Simulation summary

We ran HSE06 on SnPbScI7 [Cm] and found that its calculated smallest direct gap is 2.594 eV.

We ran PBEsol+DMFT on ZrPdCuSn [F-43m] and found that its largest lasting moment of a d shell in the paramagnet is 0.011 μB, its largest instantaneous moment of a d shell is 0.738 μB and its mass enhancement of the quasiparticles is 1.005.

We ran MACE-MPA-0 (machine-learned potential) on TiNbAl [Imm2] and found that its volume is 17.0 Å³/atom.

When Ga4Si [I4/m] is calculated with PBEsol, the resistivity times mean free path, ρλ (along c) is 5.988 10⁻¹⁶ Ω m².